NbAu4 [I4/mmm]
functional: HSE06
remark: doubtful: it includes the strain energy of another functional's geometry
ΔH_f: -0.08 eV/atom

pyrochlore-type Sc2Si2O7
functional: LAK
remark: doubtful: it includes the strain energy of another functional's geometry
ΔH_f: -3.37 eV/atom

Ti2Cu3Al [Cmmm]
functional: r2SCAN
ΔH_f: -0.18 eV/atom

TiV3In2 [Amm2]
functional: PET-OMat-S (machine-learned potential)
ΔH_f: 0.04 eV/atom